Simulation summary

Calculations on gas-phase e⁻ + SnH3(hmds) → [SnH3]⁺ + hmds + 2 e⁻ (dissociative electron-impact ionization) (hmds: bis(trimethylsilyl)amido) with PBE0-D3(BJ)//ωB97X-D3(BJ) (remark: not checked against measurements) yield a thermochemical threshold at 0 K of 10.91 eV.

With DD-PBE0 on HSE06 geometries, we obtain for Ga on In's site next to Mo on In's site in bixbyite In2O3 (space group Ia-3) (charge +1, spin 1, on the In site with 6 O at a mean 2.18 Å and the In site with 6 O at a mean 2.19 Å, about C1 symmetry) a total spin-up minus spin-down population of the Ga atoms of 0.01 electrons, a total spin-up minus spin-down population of the In atoms of 0.06 electrons, a total spin-up minus spin-down population of the Mo atoms of 1.62 electrons and a total spin-up minus spin-down population of the O atoms of 0.31 electrons.